DFT results

Formula, Space group, Theory, Result
C₂₀H₁₃ClO₃, No. 2, r2SCAN+rVV10, hole effective mass at 14° from the normal to the bc plane 6.6 m_0; hole effective mass at 8° from the c axis 23 m_0; effective mass of holes at 4° to the ac-plane normal 39 m_0
C₁₄H₈N₆O₄Pb, No. 18, r2SCAN+rVV10, hole mass along the a-axis 2.1 m_0; effective hole mass along the crystallographic c axis 9.3 m_0
Ti₃O₅(SO₃), No. 1, r2SCAN+U, hole mass 14° off the a-axis 5.3 m_0; effective mass of holes at 15° to the ab-plane normal 12 m_0; effective mass of holes at 5° to the ac-plane normal 15 m_0
Ba₃TeS₂, No. 164, r2SCAN+rVV10, effective mass of holes in the a–b plane 0.97 m_0; effective hole mass along the crystallographic c axis 3.5 m_0
Mg₂FeWO₆, No. 14, r2SCAN+U, "m*_h,b 24 m_0; hole effective mass at 24° from the normal to the bc plane 27 m_0"
C₁₃H₂₀ClN₃O₂, No. 2, r2SCAN+rVV10, effective mass of holes at 2° to the ac-plane normal 36 m_0
Rb3In(IO3)6, P-1, r²SCAN, [1−10] hole mass 0.62 m_0; hole mass 5° off [110] 3.3 m_0; effective mass of holes at 5° to the ab-plane normal 19 m_0
TiP₂O₇, No. 14, r²SCAN, "m*_h,b 4.6 m_0; hole mass 6° off the a-axis 5.8 m_0; effective mass of holes at 6° to the ab-plane normal 10 m_0"